Calculated properties

Compound, Space group, System, Theory, Result
(001) InIrO4 surface, P2/c, 10.6 Å film, optB86b-vdW, WF 5.95 eV
Ba4Cu3AuAs4, Imm2, -, r²SCAN, calculated density 6.642 g/cm^3; mean nearest-neighbour distance 2.810 Å; cell length a 4.400 Å; unit-cell parameter b 18.43 Å; lattice parameter c 7.625 Å; average distance from Cu to its 3 nearest neighbors 2.516 Å